{"formula": "RbLaZnTe₃", "sg": "Cmcm, no. 63", "xc": "r²SCAN+rVV10", "E_above_hull [meV atom⁻¹]": 14, "atomization energy per atom [eV atom⁻¹]": 3.70, "volumetric mass density [g/cm^3]": 5.14, "formation energy per atom including spin-orbit coupling [eV atom⁻¹]": -1.321}
{"formula": "CaAgGa2", "sg": "Cmcm", "xc": "DFT-r2SCAN", "volume-normalised absorption cross-section of a small spherical particle in water over 400–700 nm [μm²/μm³]": 16, "volume-normalised absorption cross-section of a small spherical particle in water over 700–1350 nm [μm²/μm³]": 4.9}
{"formula": "Ca₃Cu₂O₄F₂", "sg": "I4/mmm, no. 139", "xc": "DFT-r2SCAN", "minimum copper–oxygen bond distance d_min [Å]": 1.91, "minimum calcium–fluorine bond distance d_min [Å]": 2.24, "minimum calcium–oxygen bond distance d_min [Å]": 2.43}
{"formula": "Nb₂Mn₃Pd", "sg": "Ama2, no. 40", "xc": "DFT-r2SCAN", "plasma frequency [eV]": 1.28, "RMS Fermi velocity [×10⁵ m/s]": 0.98, "ρ0 × λ [×10⁻¹⁶ Ω m²]": 32.6, "smallest principal plasma frequency [eV]": 1.10, "maximum plasma energy ħω_p [eV]": 1.36, "best-axis ρλ [×10⁻¹⁶ Ω m²]": 29.2}
{"formula": "ScZrMo₂C₃", "sg": "Cm, no. 8", "xc": "DFT-r2SCAN", "⟨q_Bader⟩(Sc) [e]": 1.67, "⟨q_Bader⟩(Zr) [e]": 1.78, "⟨q_Bader⟩(Mo) [e]": 0.90, "⟨q_Bader⟩(C) [e]": -1.75}
{"formula": "Ca₃PdZn₃", "sg": "C2/m, no. 12", "xc": "DFT-r2SCAN", "interband ε2 at 3 eV": 4.4, "interband ε2 at 5 eV": 3.5}
{"formula": "Sc2Co2Ga3", "sg": "C2/m", "xc": "DFT-r2SCAN", "magnetic moment per atom [μB/atom]": 0.00}
{"formula": "NiIrSe₄", "sg": "P2/m, no. 10", "xc": "r²SCAN+rVV10", "Vzz(Ni) [×10²¹ V/m²]": 2.45, "asymmetry parameter of the electric field gradient at Ni": 0.32, "magnitude of the Ni quadrupole coupling constant [MHz]": 9.58, "Ni NQR frequency ν_NQR (highest line) [MHz]": 4.87}